Cu (space group Fm-3m), cleavage through a sheet of Ag on Cu sites in the (111) plane, 18.09 Ag per nm² or 1 per primitive cell of the plane, neutral cell, cut between atomic planes 2.06 Å apart by DFT-r2SCAN => decohesion stress at 2.2 Å opening without atomic relaxation 2.59 GPa
Pb (space group Fm-3m), cleavage on the (100) plane, cut between atomic planes 2.50 Å apart by DFT-r2SCAN => decohesion stress at 1.05 Å opening without atomic relaxation 4.01 GPa, decohesion stress at 1.4 Å opening without atomic relaxation 3.18 GPa, decohesion stress at 1.9 Å opening without atomic relaxation 2.04 GPa, decohesion stress at 2.6 Å opening without atomic relaxation 0.98 GPa, decohesion stress at 3.6 Å opening without atomic relaxation 0.30 GPa
hexagonal magnesium (space group P63/mmc), cleavage on the (10-10) plane, interlayer spacing 1.83 Å at the cleavage plane by DFT-r2SCAN => decohesion stress at 1.05 Å opening without atomic relaxation 7.24 GPa, decohesion stress at 1.4 Å opening without atomic relaxation 5.46 GPa, decohesion stress at 1.9 Å opening without atomic relaxation 3.33 GPa, decohesion stress at 2.6 Å opening without atomic relaxation 1.64 GPa, decohesion stress at 3.6 Å opening without atomic relaxation 0.57 GPa
TiN (space group Fm-3m), cleavage through a sheet of Fe on Ti sites in the (100) plane, 2.79 Fe per nm² or 1 per 4 primitive cells of the plane, neutral cell, cut between atomic planes 2.12 Å apart, with Ti and N outermost on both sides by DFT-r2SCAN => decohesion stress at 2.2 Å opening without atomic relaxation 2.43 GPa
Mo (space group Im-3m), cleavage through a sheet of Mg on Mo sites in the (100) plane, 2.52 Mg per nm² or 1 per 4 primitive cells of the plane, neutral cell, cut between atomic planes 1.58 Å apart by DFT-r2SCAN (remark: r2SCAN probably overstates the clean faces' magnetism) => decohesion stress at 2.2 Å opening without atomic relaxation 10.9 GPa
MgAl2O4 (space group Fd-3m), cleavage on the (100) plane, spinel structure, cut between atomic planes 0.90 Å apart, with O outermost on one side and Mg on the other by DFT-r2SCAN => decohesion stress at 1.4 Å opening without atomic relaxation 19.2 GPa, decohesion stress at 1.9 Å opening without atomic relaxation 13.5 GPa, decohesion stress at 2.6 Å opening without atomic relaxation 7.59 GPa, decohesion stress at 3.6 Å opening without atomic relaxation 1.72 GPa
trigonal Pd2Al3 (space group P-3m1), cleavage on the (10-10) plane, Ni2Al3-type (D5₁₃), separation across a 1.22 Å interlayer gap, leaving Al outermost on one half and Pd plus Al outermost on the other by DFT-r2SCAN => decohesion stress at 1.4 Å opening without atomic relaxation 12.7 GPa, decohesion stress at 1.9 Å opening without atomic relaxation 7.74 GPa, decohesion stress at 2.6 Å opening without atomic relaxation 3.62 GPa, decohesion stress at 3.6 Å opening without atomic relaxation 1.01 GPa